First-principles data

(101) surface of α-cristobalite SiO2 with 4.9 Q³ silanols/nm², band of the bend of OH bonded to Si (one mode per cell) at the reacting site after the step O-HfCl(OH)2* + H2O → O-Hf(OH)3* + HCl (earlier: HfCl4 binds at O-H and loses Cl as HCl, then H2O replaces the grafted group's Cl with OH, releasing HCl (twice)), supercell cross-section 1.6 nm² by PBEsol (remark: not checked against measurements; the product may have lower forms; rough, from few k-points) -> in-plane infrared intensity Ix + Iy per cell 42 km/mol